DFT results

compound & case & theory & remark & C44 [GPa] & C55 [GPa] & C66 [GPa] \\
\hline
polar orthorhombic (Pca21) ZrO2 with La on 3.12% of the cation sites and Ta on 3.12% of the cation sites & stress-free, one quasi-random Zr30LaTaO64 cell, single domain, axis 1 the long one and 3 along the polarization as counted from fluorite & DFT (LDA) & not checked against measurements & 85 & 90 & 126 \\
Al-doped polar orthorhombic HfO2 (Pca2₁) with Al on 6.25% of cation sites and charge-compensating vacancies on 1.56% of O sites & (111) film at +2% biaxial strain, one quasi-random Hf30Al2O63 cell, single domain, axis 1 the long one and 3 along the polarization as counted from fluorite & r2SCAN+rVV10 & not checked against measurements & 75 & 27 & 96 \\
polar orthorhombic (Pca21) HfO2 with Ti on 12.5% of the cation sites & (111) film at +2% biaxial strain, one quasi-random Hf28Ti4O64 cell, single domain, axis 1 the long one and 3 along the polarization as counted from fluorite & DFT (LDA) & not checked against measurements & 81 & 62 & 117 \\
Nd-doped polar orthorhombic HfO2 (Pca2₁) with Nd on 18.8% of cation sites and charge-compensating vacancies on 4.69% of O sites & stress-free, one quasi-random Hf26Nd6O61 cell, single domain, axis 1 the long one and 3 along the polarization as counted from fluorite & DFT-HSE06 & not checked against measurements; the polar phase is strongly distorted & 77 & 67 & 87 \\
polar orthorhombic (space group No. 29) ZrO2 with La on 6.25% of cation sites, compensating V_O on 1.56% and uncompensated V_O on 3.12% of O sites & stress-free, one quasi-random Zr30La2O61 cell, single domain, axis 1 the long one and 3 along the polarization as counted from fluorite & DFT-r2SCAN & not checked against measurements; the gap is narrow, which makes responses unsure & 80 & 71 & 101 \\
Ni-doped polar orthorhombic Hf0.5Zr0.5O2 (Pca2₁) with Ni on 6.25% of cation sites and charge-compensating vacancies on 3.12% of O sites & stress-free, one quasi-random Hf15Zr15Ni2O62 cell, single domain, axis 1 the long one and 3 along the polarization as counted from fluorite & DFT-PBEsol & not checked against measurements & 72 & 74 & 99 \\
Ba-doped polar orthorhombic ZrO2 (Pca2₁) with Ba on 6.25% of cation sites and charge-compensating vacancies on 3.12% of O sites & stress-free, one quasi-random Zr30Ba2O62 cell, single domain, axis 1 the long one and 3 along the polarization as counted from fluorite & DFT-r2SCAN & not checked against measurements & 79 & 68 & 91 \\
polar orthorhombic (Pca21) HfO2 with Sr on 3.12% of the cation sites and compensating vacancies on 1.56% of the O sites & (001) film at +3% biaxial strain, one quasi-random Hf31SrO63 cell, single domain, axis 1 the long one and 3 along the polarization as counted from fluorite & DFT-PBEsol & not checked against measurements & 76 & 33 & 83 \\
polar orthorhombic (Pca21) HfO2 with Ca on 3.12% of the cation sites and compensating vacancies on 1.56% of the O sites & (111) film at 0% biaxial strain, one quasi-random Hf31CaO63 cell, single domain, axis 1 the long one and 3 along the polarization as counted from fluorite & DFT-r2SCAN & not checked against measurements & 91 & 84 & 123 \\
Mn-doped polar orthorhombic Hf0.5Zr0.5O2 (Pca2₁) with Mn on 6.25% of cation sites and charge-compensating vacancies on 3.12% of O sites & stress-free, one quasi-random Hf15Zr15Mn2O62 cell, single domain, axis 1 the long one and 3 along the polarization as counted from fluorite & DFT (LDA) & not checked against measurements & 76 & 79 & 113 \\
ZrO2 in the polar orthorhombic Pca2_1 phase & (101) film at 0% biaxial strain, single domain, axis 1 the long one and 3 along the polarization as counted from fluorite & DFT-r2SCAN & not checked against measurements & 86 & 84 & 122 \\
Al,Gd-codoped polar orthorhombic (Pca2_1) Hf0.5Zr0.5O2 with Al on 6.25% and Gd on 6.25% of the cation sites and compensating vacancies on 3.12% of the O sites & stress-free, one quasi-random Hf14Zr14Al2Gd2O62 cell, single domain, axis 1 the long one and 3 along the polarization as counted from fluorite & DFT (LDA) & not checked against measurements & 40 & 47 & 88 \\
Be-doped polar orthorhombic ZrO2 (Pca2₁) with Be on 3.12% of cation sites and charge-compensating vacancies on 1.56% of O sites & (001) film at 0% biaxial strain, one quasi-random Zr31BeO63 cell, single domain, axis 1 the long one and 3 along the polarization as counted from fluorite & DFT (LDA) & not checked against measurements & 79 & 78 & 114 \\
ZrO2:(La,F) in the polar Pca2₁ phase, 6.25% cation-site La and 3.12% anion-site F & stress-free, one quasi-random Zr30La2O62F2 cell, single domain, axis 1 the long one and 3 along the polarization as counted from fluorite & r2SCAN+rVV10 & not checked against measurements & 81 & 77 & 111 \\
polar orthorhombic (Pca21) ZrO2 with Mg on 3.12% of the cation sites and compensating vacancies on 1.56% of the O sites & (001) film at -3% biaxial strain, one quasi-random Zr31MgO63 cell, single domain, axis 1 the long one and 3 along the polarization as counted from fluorite & DFT-PBEsol & not checked against measurements & 78 & 90 & 133 \\
Al,Gd-codoped polar orthorhombic (Pca2_1) ZrO2 with Al on 3.12% and Gd on 3.12% of the cation sites and compensating vacancies on 1.56% of the O sites & stress-free, one quasi-random Zr30AlGdO63 cell, single domain, axis 1 the long one and 3 along the polarization as counted from fluorite & DFT-PBEsol & not checked against measurements & 73 & 68 & 104 \\
HfO2:(Sc,F) in the polar Pca2₁ phase, 3.12% cation-site Sc and 1.56% anion-site F & stress-free, one quasi-random Hf31ScO63F cell, single domain, axis 1 the long one and 3 along the polarization as counted from fluorite & DFT-HSE06 & not checked against measurements & 98 & 91 & 133 \\
La,Si-codoped polar orthorhombic (Pca2_1) Hf0.5Zr0.5O2 with La on 12.5% and Si on 6.25% of the cation sites and compensating vacancies on 3.12% of the O sites & stress-free, one quasi-random Hf13Zr13La4Si2O62 cell, single domain, axis 1 the long one and 3 along the polarization as counted from fluorite & DFT-r2SCAN & not checked against measurements; the polar phase is strongly distorted & 57 & 47 & 53 \\
polar orthorhombic (Pca21) HfO2 with Si on 6.25% of the cation sites & (111) film at +1% biaxial strain, one quasi-random Hf30Si2O64 cell, single domain, axis 1 the long one and 3 along the polarization as counted from fluorite & DFT (LDA) & not checked against measurements & 87 & 51 & 102 \\
polar orthorhombic (Pca21) ZrO2 with Ba on 3.12% of the cation sites and compensating vacancies on 1.56% of the O sites & (111) film at +2% biaxial strain, one quasi-random Zr31BaO63 cell, single domain, axis 1 the long one and 3 along the polarization as counted from fluorite & r2SCAN+rVV10 & not checked against measurements & 77 & 64 & 95 \\
Mg-doped polar orthorhombic Hf0.5Zr0.5O2 (Pca2₁) with Mg on 3.12% of cation sites and charge-compensating vacancies on 1.56% of O sites & (111) film at -1% biaxial strain, one quasi-random Zr16Hf15MgO63 cell, single domain, axis 1 the long one and 3 along the polarization as counted from fluorite & DFT (LDA) & not checked against measurements & 86 & 92 & 128 \\
polar orthorhombic (Pca21) Hf0.5Zr0.5O2 with Al on 12.5% of the cation sites, Ti on 6.25% of the cation sites and compensating vacancies on 3.12% of the O sites & stress-free, one quasi-random Hf13Zr13Al4Ti2O62 cell, single domain, axis 1 the long one and 3 along the polarization as counted from fluorite & DFT-HSE06 & not checked against measurements; the polar phase is strongly distorted; a more distorted form of the stress-free polar phase is lower & 73 & 33 & 78 \\
polar orthorhombic (Pca21) HfO2 with Ce on 6.25% of the cation sites & (001) film at +3% biaxial strain, one quasi-random Hf30Ce2O64 cell, single domain, axis 1 the long one and 3 along the polarization as counted from fluorite & r2SCAN+rVV10 & not checked against measurements & 85 & 52 & 92 \\
polar orthorhombic (Pca21) ZrO2 with Ce on 6.25% of the cation sites, with the dopants filling adjacent cation planes in turn, normal to the polar phase's c axis & stress-free, Zr30Ce2O64 cell, single domain, axis 1 the long one and 3 along the polarization as counted from fluorite & DFT-PBEsol & not checked against measurements & 79 & 78 & 114 \\